Relaxed structures from a DFT study of the recoil ejection of HfF from the surface of amorphous HfO2 with 6.7 OH per nm², then modified (OH replaced by F: 1.7 per nm²)

They can include metastable forms, forms that only their symmetry keeps from distorting, and reference structures, such as a clean host or a free molecule. Many lattices were held, and may come from another functional. Learned potentials proposed many of the starting structures, and made any amorphous part.

A slab (2 F, 12 H, 28 Hf and 61 O atoms), relaxed in r2SCAN with the first 49 atoms held:
103
Lattice="11.0452 0 0 -0.3012 10.8186 0 0 0 26.6" pbc="T T F"
H 3.936 6.808 2
O 4.147 7.473 2.655
H 0.503 1.544 3.021
H 2.618 3.776 3.005
O 1.034 0.885 3.479
O 1.971 3.436 3.627
H 6.892 8.544 3.691
O 1.544 9.102 3.869
O 9.528 8.735 4.066
Hf 3.057 7.979 4.209
H 4.377 10.627 4.22
O 2.018 6.307 4.3
O 4.565 9.685 4.311
O 6.901 8.257 4.61
Hf -0.088 9.996 4.558
O 10.165 4.413 4.75
Hf 2.333 1.742 4.914
O 4.261 1.958 4.916
Hf 1.026 4.792 4.981
H 6.879 6.044 4.958
O 9.872 0.572 5.287
O 6.962 5.309 5.578
O 7.571 2.533 5.751
Hf 8.725 8.243 5.782
O 1.72 0.124 5.932
Hf 5.617 9.168 6.042
O 1.548 3.061 6.13
Hf 8.717 4.309 6.109
O 3.958 7.954 6.117
Hf 5.618 2.347 6.356
O 9.403 6.454 6.39
O 10.53 9.066 6.431
O 5.564 0.263 6.567
Hf 8.797 1.012 6.78
O 7.66 9.826 6.836
O 0.983 5.385 6.872
O 5.046 4.194 6.951
O 6.887 7.56 6.973
O 9.74 2.813 7.216
Hf 6.206 5.764 7.69
O 1.466 8.172 7.661
Hf 0.733 10.249 7.7
Hf -0.152 6.857 7.828
Hf 0.517 3.438 7.92
O 7.726 4.499 7.956
O 4.279 2.079 8.061
O 6.846 1.814 8.203
Hf 3.387 7.977 8.179
O 5.192 9.052 8.168
O 9.95 0.171 8.259
O 0.966 1.475 8.33
O 4.187 6.119 8.327
O 2.794 10.174 8.545
Hf 5.154 0.298 8.629
O 10.311 5.039 8.594
Hf 7.387 8.695 8.74
Hf 4.032 4.003 8.762
O 9.412 8.092 8.782
O 2.099 3.85 9.142
O 6.761 6.876 9.461
O 6.683 10.45 9.484
Hf 7.47 3.124 9.608
O 5.771 4.247 9.617
O 0.449 9.909 9.719
O 0.394 6.869 9.91
Hf 10.787 1.066 9.98
O -0.065 3.154 10.222
O 3.008 8.106 10.23
O 8.856 1.728 10.253
O 4.423 0.156 10.516
Hf 10.234 5.152 10.572
Hf 10.165 8.596 10.737
Hf 2.247 10.09 10.747
O 8.284 4.703 10.793
O 7.945 8.758 10.814
H 5.777 4.902 10.941
O 1.569 1.224 11.049
O 3.187 5.189 11.004
Hf 7.913 0.134 11.122
O 6.556 1.858 11.064
Hf 1.863 3.329 11.145
O 3.892 2.857 11.283
Hf 7.439 6.674 11.357
Hf 1.935 6.798 11.369
O 9.622 10.517 11.364
O 9.462 6.836 11.589
O 0.75 5.054 11.804
O 0.989 8.615 11.84
O 5.861 5.359 11.858
Hf 4.926 1.334 12.07
O 3.118 10.689 12.686
O 6.252 10.74 12.7
Hf 4.179 4.649 12.792
F 6.783 7.604 12.936
O 3.004 6.47 13.137
H 6.142 9.857 13.089
O 2.352 3.58 13.219
H 2.533 10.733 13.453
O 5.055 2.791 13.565
H 1.681 4.121 13.658
H 3.157 6.911 13.98
H 5.44 2.923 14.438
F 4.729 5.195 14.579
